Calculated properties

InScY2N4 [I-4m2, #119], biaxial ε_∥ = +4.5%, (001) plane | GGA-PBE | strain perpendicular to the (001) plane -2.928 %
Ga2InB2P5 [I-4m2, #119], biaxial ε_∥ = -1%, (001) plane | GGA-PBEsol | strain perpendicular to the (001) plane 0.720 %
NbO2 [I41/amd, #141], biaxial ε_∥ = -1%, (001) plane | r²SCAN | strain perpendicular to the (001) plane 0.343 %
MoGeSi [I4mm, #107], biaxial ε_∥ = -3%, (001) plane | GGA-PBEsol | strain perpendicular to the (001) plane 1.525 %
MoW3O12 [P4mm, #99], biaxial ε_∥ = +0.8%, (001) plane | GGA-PBE | strain perpendicular to the (001) plane -0.855 %
Al2LuLaO6 [I-42m, #121], biaxial ε_∥ = +1%, (001) plane | GGA-PBEsol | strain perpendicular to the (001) plane -0.701 %
KLaHfSnO6 [P4mm], +2.4% biaxial strain in the (001) plane | GGA-PBEsol | strain perpendicular to the (001) plane -1.249 %
Sn3GeO8 [I-42m, #121], biaxial ε_∥ = +1.2%, (001) plane | GGA-PBEsol | strain perpendicular to the (001) plane -1.098 %
stannite SnZnCu2Se4, biaxial ε_∥ = +3%, (001) plane | GGA-PBE (remark: doubtful) | strain perpendicular to the (001) plane -3.855 %
PtCoB2 [I-4m2], +1.5% biaxial strain in the (001) plane | GGA-PBE | strain perpendicular to the (001) plane -1.660 %
HfO2 [P42/nmc, #137], biaxial ε_∥ = -2%, (001) plane | GGA-PBE | strain perpendicular to the (001) plane 0.954 %
Bi3Ga2In [I-4m2, #119], biaxial ε_∥ = +3%, (001) plane | GGA-PBE | strain perpendicular to the (001) plane -3.371 %